Calculated properties

scalar-relativistic MP2 run on single gas-phase pair of neutral N and Ba atoms, lowest electronic state found, classical scattering by the repulsive part of the potential, by centre-of-mass energy (remark: not checked against measurements; less sure, as one determinant describes the pair poorly) finished: transport cross-section σtr at E = 3000 eV = 0.393 Å²
scalar-relativistic LDA run on single gas-phase pair of neutral C and Ti atoms, lowest electronic state found, classical scattering by the repulsive part of the potential, by centre-of-mass energy (remark: not checked against measurements) finished: transport cross-section σtr at E = 100 eV = 1.85 Å², transport cross-section σtr at E = 300 eV = 1.08 Å², transport cross-section σtr at E = 1000 eV = 0.471 Å², transport cross-section σtr at E = 3000 eV = 0.187 Å²
scalar-relativistic Hartree-Fock run on single gas-phase pair of neutral N and Se atoms, lowest electronic state found, classical scattering by the repulsive part of the potential, by centre-of-mass energy (remark: not checked against measurements) finished: transport cross-section σtr at E = 100 eV = 2.50 Å², transport cross-section σtr at E = 300 eV = 1.43 Å², transport cross-section σtr at E = 1000 eV = 0.650 Å², transport cross-section σtr at E = 3000 eV = 0.284 Å²
scalar-relativistic LDA run on an isolated pair of neutral Ne and La atoms, lowest electronic state found, classical scattering by the repulsive part of the potential, by centre-of-mass energy (remark: not checked against measurements) finished: transport cross-section σtr at E = 100 eV = 3.44 Å², transport cross-section σtr at E = 300 eV = 2.07 Å², transport cross-section σtr at E = 1000 eV = 1.05 Å², transport cross-section σtr at E = 3000 eV = 0.495 Å²
scalar-relativistic ωB97M-V run on single gas-phase pair of neutral Na and Zr atoms, lowest electronic state found, classical scattering by the repulsive part of the potential, by centre-of-mass energy (remark: not checked against measurements) finished: transport cross-section σtr at E = 100 eV = 3.46 Å², transport cross-section σtr at E = 300 eV = 1.90 Å², transport cross-section σtr at E = 1000 eV = 0.946 Å², transport cross-section σtr at E = 3000 eV = 0.435 Å²
scalar-relativistic CCSD(T) run on an isolated pair of neutral Se atoms, lowest electronic state found, classical scattering by the repulsive part of the potential, by centre-of-mass energy (remark: not checked against measurements) finished: transport cross-section σtr at E = 100 eV = 4.19 Å², transport cross-section σtr at E = 300 eV = 2.57 Å²
scalar-relativistic ωB97M-V run on an isolated pair of neutral Mg and Ca atoms, lowest electronic state found, classical scattering by the repulsive part of the potential, by centre-of-mass energy (remark: not checked against measurements) finished: transport cross-section σtr at E = 100 eV = 3.26 Å², transport cross-section σtr at E = 300 eV = 1.63 Å², transport cross-section σtr at E = 1000 eV = 0.723 Å², transport cross-section σtr at E = 3000 eV = 0.305 Å²
scalar-relativistic r2SCAN run on single gas-phase pair of neutral C and Mg atoms, lowest electronic state found, classical scattering by the repulsive part of the potential, by centre-of-mass energy (remark: not checked against measurements) finished: transport cross-section σtr at E = 100 eV = 1.69 Å², transport cross-section σtr at E = 300 eV = 0.829 Å², transport cross-section σtr at E = 1000 eV = 0.338 Å², transport cross-section σtr at E = 3000 eV = 0.116 Å²
scalar-relativistic Hartree-Fock run on an isolated pair of neutral Na and As atoms, lowest electronic state found, classical scattering by the repulsive part of the potential, by centre-of-mass energy (remark: not checked against measurements) finished: transport cross-section σtr at E = 100 eV = 2.94 Å², transport cross-section σtr at E = 300 eV = 1.73 Å², transport cross-section σtr at E = 1000 eV = 0.840 Å², transport cross-section σtr at E = 3000 eV = 0.381 Å²
scalar-relativistic LDA run on single gas-phase pair of neutral La and Au atoms, lowest electronic state found, classical scattering by the repulsive part of the potential, by centre-of-mass energy (remark: not checked against measurements) finished: transport cross-section σtr at E = 100 eV = 5.60 Å², transport cross-section σtr at E = 300 eV = 3.79 Å², transport cross-section σtr at E = 1000 eV = 2.27 Å², transport cross-section σtr at E = 3000 eV = 1.29 Å²
scalar-relativistic ωB97M-V run on single gas-phase pair of neutral Cu and Xe atoms, lowest electronic state found, classical scattering by the repulsive part of the potential, by centre-of-mass energy (remark: not checked against measurements) finished: transport cross-section σtr at E = 100 eV = 4.43 Å², transport cross-section σtr at E = 300 eV = 2.84 Å², transport cross-section σtr at E = 1000 eV = 1.59 Å², transport cross-section σtr at E = 3000 eV = 0.839 Å²
scalar-relativistic LDA run on single gas-phase pair of neutral Be and Ar atoms, lowest electronic state found, classical scattering by the repulsive part of the potential, by centre-of-mass energy (remark: not checked against measurements) finished: transport cross-section σtr at E = 100 eV = 1.94 Å², transport cross-section σtr at E = 300 eV = 0.884 Å², transport cross-section σtr at E = 1000 eV = 0.338 Å², transport cross-section σtr at E = 3000 eV = 0.117 Å²
scalar-relativistic CCSD(T) run on single gas-phase pair of neutral Mg and Mn atoms, lowest electronic state found, classical scattering by the repulsive part of the potential, by centre-of-mass energy (remark: not checked against measurements; less sure, as one determinant describes the pair poorly) finished: transport cross-section σtr at E = 100 eV = 2.96 Å², transport cross-section σtr at E = 300 eV = 1.65 Å², transport cross-section σtr at E = 1000 eV = 0.744 Å², transport cross-section σtr at E = 3000 eV = 0.340 Å²
scalar-relativistic MP2 run on an isolated pair of neutral V and Se atoms, lowest electronic state found, classical scattering by the repulsive part of the potential, by centre-of-mass energy (remark: not checked against measurements; less sure, as one determinant describes the pair poorly) finished: transport cross-section σtr at E = 100 eV = 3.82 Å², transport cross-section σtr at E = 300 eV = 2.34 Å², transport cross-section σtr at E = 1000 eV = 1.19 Å²
scalar-relativistic LDA run on single gas-phase pair of neutral Zr and Ba atoms, lowest electronic state found, classical scattering by the repulsive part of the potential, by centre-of-mass energy (remark: not checked against measurements) finished: transport cross-section σtr at E = 100 eV = 5.68 Å², transport cross-section σtr at E = 300 eV = 3.57 Å², transport cross-section σtr at E = 1000 eV = 1.92 Å², transport cross-section σtr at E = 3000 eV = 1.03 Å²
scalar-relativistic CCSD(T) run on single gas-phase pair of neutral Si and Os atoms, lowest electronic state found, classical scattering by the repulsive part of the potential, by centre-of-mass energy (remark: not checked against measurements) finished: transport cross-section σtr at E = 100 eV = 3.89 Å², transport cross-section σtr at E = 300 eV = 2.43 Å²
scalar-relativistic r2SCAN run on single gas-phase pair of neutral Rb and Rh atoms, lowest electronic state found, classical scattering by the repulsive part of the potential, by centre-of-mass energy (remark: not checked against measurements) finished: transport cross-section σtr at E = 100 eV = 4.58 Å², transport cross-section σtr at E = 300 eV = 3.00 Å², transport cross-section σtr at E = 1000 eV = 1.70 Å², transport cross-section σtr at E = 3000 eV = 0.885 Å²
scalar-relativistic PBE0 run on single gas-phase pair of neutral Ne and In atoms, lowest electronic state found, classical scattering by the repulsive part of the potential, by centre-of-mass energy (remark: not checked against measurements) finished: transport cross-section σtr at E = 100 eV = 3.45 Å², transport cross-section σtr at E = 300 eV = 2.03 Å², transport cross-section σtr at E = 1000 eV = 0.992 Å², transport cross-section σtr at E = 3000 eV = 0.466 Å²
scalar-relativistic Hartree-Fock run on single gas-phase pair of neutral Ar and Cd atoms, lowest electronic state found, classical scattering by the repulsive part of the potential, by centre-of-mass energy (remark: not checked against measurements) finished: transport cross-section σtr at E = 100 eV = 4.32 Å², transport cross-section σtr at E = 300 eV = 2.53 Å², transport cross-section σtr at E = 1000 eV = 1.35 Å²
scalar-relativistic LDA run on single gas-phase pair of neutral Sr and Cd atoms, lowest electronic state found, classical scattering by the repulsive part of the potential, by centre-of-mass energy (remark: not checked against measurements) finished: transport cross-section σtr at E = 100 eV = 5.00 Å², transport cross-section σtr at E = 300 eV = 3.14 Å², transport cross-section σtr at E = 1000 eV = 1.78 Å², transport cross-section σtr at E = 3000 eV = 0.937 Å²
scalar-relativistic r2SCAN run on an isolated pair of neutral Cs and Tl atoms, lowest electronic state found, classical scattering by the repulsive part of the potential, by centre-of-mass energy (remark: not checked against measurements) finished: transport cross-section σtr at E = 100 eV = 6.34 Å², transport cross-section σtr at E = 300 eV = 4.07 Å², transport cross-section σtr at E = 1000 eV = 2.36 Å², transport cross-section σtr at E = 3000 eV = 1.32 Å²
scalar-relativistic CCSD(T) run on single gas-phase pair of neutral Al and Ta atoms, lowest electronic state found, classical scattering by the repulsive part of the potential, by centre-of-mass energy (remark: not checked against measurements; less sure, as one determinant describes the pair poorly) finished: transport cross-section σtr at E = 100 eV = 3.91 Å², transport cross-section σtr at E = 300 eV = 2.34 Å²
scalar-relativistic Hartree-Fock run on single gas-phase pair of neutral Te and Cs atoms, lowest electronic state found, classical scattering by the repulsive part of the potential, by centre-of-mass energy (remark: not checked against measurements) finished: transport cross-section σtr at E = 100 eV = 6.63 Å², transport cross-section σtr at E = 300 eV = 4.04 Å², transport cross-section σtr at E = 1000 eV = 2.21 Å², transport cross-section σtr at E = 3000 eV = 1.16 Å²
scalar-relativistic MP2 run on an isolated pair of neutral Se and W atoms, lowest electronic state found, classical scattering by the repulsive part of the potential, by centre-of-mass energy (remark: not checked against measurements; less sure, as one determinant describes the pair poorly) finished: transport cross-section σtr at E = 100 eV = 4.75 Å², transport cross-section σtr at E = 300 eV = 3.05 Å², transport cross-section σtr at E = 1000 eV = 1.72 Å²
scalar-relativistic CCSD(T) run on single gas-phase pair of neutral Ti and Xe atoms, lowest electronic state found, classical scattering by the repulsive part of the potential, by centre-of-mass energy (remark: not checked against measurements; less sure, as one determinant describes the pair poorly) finished: transport cross-section σtr at E = 100 eV = 5.01 Å², transport cross-section σtr at E = 300 eV = 2.99 Å², transport cross-section σtr at E = 1000 eV = 1.50 Å², transport cross-section σtr at E = 3000 eV = 0.764 Å²
scalar-relativistic PBE0 run on single gas-phase pair of neutral S and Br atoms, lowest electronic state found, classical scattering by the repulsive part of the potential, by centre-of-mass energy (remark: not checked against measurements) finished: transport cross-section σtr at E = 100 eV = 3.81 Å², transport cross-section σtr at E = 300 eV = 2.22 Å², transport cross-section σtr at E = 1000 eV = 1.08 Å², transport cross-section σtr at E = 3000 eV = 0.512 Å²
scalar-relativistic PBE0 run on single gas-phase pair of neutral Ar and Pb atoms, lowest electronic state found, classical scattering by the repulsive part of the potential, by centre-of-mass energy (remark: not checked against measurements) finished: transport cross-section σtr at E = 100 eV = 4.92 Å², transport cross-section σtr at E = 300 eV = 2.95 Å², transport cross-section σtr at E = 1000 eV = 1.57 Å², transport cross-section σtr at E = 3000 eV = 0.802 Å²
scalar-relativistic ωB97M-V run on single gas-phase pair of neutral Ru and Cd atoms, lowest electronic state found, classical scattering by the repulsive part of the potential, by centre-of-mass energy (remark: not checked against measurements) finished: transport cross-section σtr at E = 100 eV = 5.11 Å², transport cross-section σtr at E = 300 eV = 3.24 Å², transport cross-section σtr at E = 1000 eV = 1.84 Å², transport cross-section σtr at E = 3000 eV = 1.02 Å²
scalar-relativistic LDA run on single gas-phase pair of neutral C and As atoms, lowest electronic state found, classical scattering by the repulsive part of the potential, by centre-of-mass energy (remark: not checked against measurements) finished: transport cross-section σtr at E = 100 eV = 2.24 Å², transport cross-section σtr at E = 300 eV = 1.23 Å², transport cross-section σtr at E = 1000 eV = 0.572 Å², transport cross-section σtr at E = 3000 eV = 0.241 Å²
scalar-relativistic LDA run on single gas-phase pair of neutral Rb and Ru atoms, lowest electronic state found, classical scattering by the repulsive part of the potential, by centre-of-mass energy (remark: not checked against measurements) finished: transport cross-section σtr at E = 100 eV = 4.61 Å², transport cross-section σtr at E = 300 eV = 3.00 Å², transport cross-section σtr at E = 1000 eV = 1.67 Å², transport cross-section σtr at E = 3000 eV = 0.870 Å²
scalar-relativistic ωB97M-V run on single gas-phase pair of neutral Sc and Lu atoms, lowest electronic state found, classical scattering by the repulsive part of the potential, by centre-of-mass energy (remark: not checked against measurements) finished: transport cross-section σtr at E = 100 eV = 4.15 Å², transport cross-section σtr at E = 300 eV = 2.58 Å², transport cross-section σtr at E = 1000 eV = 1.43 Å², transport cross-section σtr at E = 3000 eV = 0.754 Å²
scalar-relativistic LDA run on an isolated pair of neutral N and Zn atoms, lowest electronic state found, classical scattering by the repulsive part of the potential, by centre-of-mass energy (remark: not checked against measurements) finished: transport cross-section σtr at E = 100 eV = 2.11 Å², transport cross-section σtr at E = 300 eV = 1.18 Å², transport cross-section σtr at E = 1000 eV = 0.578 Å², transport cross-section σtr at E = 3000 eV = 0.250 Å²